formula, space group, system, functional, remark, result
ordered Ga0.75Al0.25P0.5As0.5, P3m1, +2.4% [1-100] uniaxial strain, r2SCAN, doubtful, mean electronic relative permittivity 9.589; long-wavelength refractive index (mean over directions) 3.097
TiV2CN2, P3m1, fixed TiW2CN2 cell, r2SCAN, -, lowest optical phonon at the zone centre (negative if imaginary) 150.6 cm⁻¹
Cd2HgZn3S6, P3m1, -, PBEsol, -, energy of formation -0.6 eV per atom
LiH2I, P21/m, -, r²SCAN+D4, doubtful, hole mass (harmonic mean over directions) 0.766 m_e